Computed values

GGA-PBEsol gives the (110) facet of mercury antimonide HgSb2 [I41/amd] (10.3 Å thin film) a surface energy per unit area of 0.54 J/m^2. r²SCAN gives the (001) facet of barium niobium nitride Ba2NbN3 [C2/c] (19.7 Å thin film) a surface energy per unit area of 0.73 J/m^2. HSE gives the (010) facet of intermetallic Ru3Pt2Ag [Cm] (6.8 Å thin film) (remark: doubtful: it includes the strain energy of another functional's geometry) a surface energy per unit area of 2.22 J/m^2. r²SCAN predicts that the (001) facet of intermetallic La5Pt2 [C2/c] (7.2 Å thin film) has a surface energy per unit area of 0.88 J/m^2. r²SCAN predicts that the (11-20) surface of RbCrSe2 [P-3m1] (7.6 Å film) has a surface energy per unit area of 0.46 J/m^2. GGA-PBEsol predicts that the (10-11) facet of barium iron hydride BaFe2H6 [P6/mmm] (9.2 Å thin film) has a surface energy per unit area of 0.77 J/m^2. GGA-PBEsol predicts that the (100) facet of copper germanide Cu8Ge [I4/mmm] (11.4 Å thin film) has a surface energy per unit area of 1.73 J/m^2. r2SCAN+SOC gives the (100) facet of intermetallic SrPtGa3 [I4mm] (6.5 Å thin film) (remark: doubtful: it includes the strain energy of another functional's geometry) a surface energy per unit area of 0.98 J/m^2. vdW-DF-cx gives the (110) facet of intermetallic CaPtAl4 [Cmcm] (12.1 Å thin film) (remark: doubtful: it includes the strain energy of another functional's geometry) a surface energy per unit area of 1.47 J/m^2. DFT-LDA predicts that the (11-20) facet of intermetallic UPt [R-3m] (4.3 Å thin film) has a surface energy per unit area of 2.15 J/m^2. r2SCAN+SOC gives the (10-10) surface of Zr3PtCu2Al3 [P-62m] (11.4 Å film) (remark: doubtful: it includes the strain energy of another functional's geometry) a surface energy per unit area of 2.20 J/m^2. r²SCAN gives the (101) facet of intermetallic HfTa4Nb5 [P4/mmm] (12.9 Å thin film) a surface energy per unit area of 2.39 J/m^2.